Simulation summary

According to PET-MAD-S 1.6 (machine-learned potential), Ta2Al3C4 (P6_3/mmc, no. 194) (uniaxial strain ε = +2% along [1-100]) has a total energy per atom referenced to zero strain of 4.861 meV/atom and an axial stress under uniaxial loading (tensile positive) of 7.058 GPa.
According to PBE+D3(BJ), Bi6Te5Se (P3m1, no. 156) (ε_biax = -2% in the (0001) plane) has a total energy per atom referenced to zero strain of 5.553 meV/atom and a mean biaxial stress (tension positive) of -1.377 GPa.
At the SevenNet-l3i5 (machine-learned potential) level, Fe3Co3Zn2C2 (P4mm) (-2% biaxial strain in the (001) plane) shows a total energy per atom referenced to zero strain of 8.520 meV/atom and a mean biaxial stress (tension positive) of -6.673 GPa.
According to PET-OMat-S (machine-learned potential), α-quartz GeO2 (P3221) (+1% biaxial strain in the (10-10) plane) has a total energy per atom referenced to zero strain of 0.827 meV/atom and a mean biaxial stress (tension positive) of 0.888 GPa.
At the PET-OMAD-S (machine-learned potential) level, ordered W0.5Mo0.5N (Imm2, no. 44) (+2% strain along [100], no Poisson relaxation) shows a total energy per atom referenced to zero strain of 6.038 meV/atom and an axial stress under uniaxial loading (tensile positive) of 9.472 GPa.
At the MACE-MPA-0 (machine-learned potential) level, LiFeN (P63mc) (+1.5% uniaxial strain along [0001], other dimensions held) (remark: doubtful: it relaxed to a cell whose proportions differ from the given one's by over 8%) shows a total energy per atom referenced to zero strain of 0.705 meV/atom and an axial stress under uniaxial loading (tensile positive) of 1.396 GPa.
According to LDA, PbGa2O4 (Cc) (-1.5% biaxial strain in the (001) plane) has a total energy per atom referenced to zero strain of 2.982 meV/atom and a mean biaxial stress (tension positive) of -2.243 GPa.
According to PET-OMat-S (machine-learned potential), Mn5CdSe (P4/mmm, no. 123) ((001)-plane biaxial strain: +1.6%, cell clamped out of plane) has a total energy per atom referenced to zero strain of 3.354 meV/atom and a mean biaxial stress (tension positive) of 1.948 GPa.
According to PET-OMat-S (machine-learned potential), Ga4InN5 (R-3m) (+1% biaxial strain in the (0001) plane, other dimensions held) has a total energy per atom referenced to zero strain of 3.265 meV/atom and a mean biaxial stress (tension positive) of 4.882 GPa.
At the SevenNet-0 (machine-learned potential) level, CaF2-type cobalt disilicide ((001)-plane biaxial strain: -3%, cell clamped out of plane) shows a total energy per atom referenced to zero strain of 24.92 meV/atom and a mean biaxial stress (tension positive) of -11.55 GPa.
At the GGA-PBEsol level, Ga2Al4PAs5 (P3m1, no. 156) (strained +2.4% in shear between [0001] and [1-100]) shows a total energy per atom referenced to zero strain of 1.320 meV/atom and a τ of 0.786 GPa.
At the PET-OMat-S (machine-learned potential) level, Zn3STe2 (Cm, no. 8) (ε_biax = +1.5% in the (010) plane) shows a total energy per atom referenced to zero strain of 3.472 meV/atom and a mean biaxial stress (tension positive) of 1.380 GPa.
According to GGA-PBE, NaAlAsI (Fmmm, no. 69) (ε_biax = +0.5% in the (010) plane) has a total energy per atom referenced to zero strain of 0.130 meV/atom and a mean biaxial stress (tension positive) of 0.258 GPa.
According to MACE-MPA-0 (machine-learned potential), ordered HgS0.5Se0.5 (P3m1, no. 156) (ε_biax = +1.2% in the (0001) plane) has a total energy per atom referenced to zero strain of 1.857 meV/atom and a mean biaxial stress (tension positive) of 0.851 GPa.
At the PET-MAD-S 1.6 (machine-learned potential) level, ordered K0.5Na0.5I (R-3m, no. 166) ((0001)-plane biaxial strain: +3%, cell clamped out of plane) shows a total energy per atom referenced to zero strain of 6.587 meV/atom and a mean biaxial stress (tension positive) of 0.865 GPa.
At the LDA level, SnHfSiO6 (P2, no. 3) (+3% strain along [010], no Poisson relaxation) shows a total energy per atom referenced to zero strain of 5.190 meV/atom and an axial stress under uniaxial loading (tensile positive) of 3.168 GPa.
At the PBE+D3 level, Zn5C2Te (P-62m, no. 189) (ε_biax = -2% in the (0001) plane) shows a total energy per atom referenced to zero strain of 7.327 meV/atom and a mean biaxial stress (tension positive) of -3.647 GPa.
According to Tersoff (force field), SiGe (Pmm2) (-1.5% biaxial strain in the (001) plane) has a total energy per atom referenced to zero strain of 4.592 meV/atom and a mean biaxial stress (tension positive) of -2.333 GPa.
According to GGA-PBEsol, ScGaAl2N4 (P-42m, no. 111) (ε_biax = +0.8% in the (001) plane) has a total energy per atom referenced to zero strain of 0.851 meV/atom and a mean biaxial stress (tension positive) of 1.513 GPa.
According to PBE+D3(BJ), InSb3S6 (R3m, no. 160) (strained +6.75% in shear between [11-20] and [1-100]) has a total energy per atom referenced to zero strain of 8.995 meV/atom and a τ of 1.808 GPa.
At the GFN1-xTB (tight binding) level, ordered InP0.5As0.5 (Pmn2_1, no. 31) (+1% strain along [100], no Poisson relaxation) shows a total energy per atom referenced to zero strain of 0.781 meV/atom and an axial stress under uniaxial loading (tensile positive) of 0.883 GPa.
According to GGA-PBE, hexagonal-diamond Ge (P63/mmc) (-2.25% uniaxial strain along [11-20], other dimensions held) has a total energy per atom referenced to zero strain of 5.158 meV/atom and an axial stress under uniaxial loading (tensile positive) of -3.107 GPa.
At the PET-MAD-S 1.6 (machine-learned potential) level, farringtonite Mg3P2O8 (strained +1.5% in shear between [100] and [010]) shows a total energy per atom referenced to zero strain of 0.256 meV/atom and a τ of 0.558 GPa.
At the PBE+D3(BJ) level, ordered W0.75Mo0.25S2 (P-6m2, no. 187) (ε_biax = +1.5% in the (0001) plane) shows a total energy per atom referenced to zero strain of 6.658 meV/atom and a mean biaxial stress (tension positive) of 4.221 GPa.